DFT (PBEsol) run on HfAgGe2 (P4/nmm), (101) surface, 10.7 Å film finished: computed band gap = 0.00 eV
HSE06 hybrid DFT run on monoclinic OsBiSe (P21/c), (010) surface plane, 9.6 Å film finished: computed band gap = 0.00 eV
HSE06 hybrid DFT run on orthorhombic Ti5NbAl6 (Immm), (001) surface plane, 17.8 Å film finished: computed band gap = 0.00 eV
PBEsol+DMFT run on tetragonal BaNi2SnSb (P4/nmm), (100) surface plane, 4.5 Å film finished: computed band gap = 0.00 eV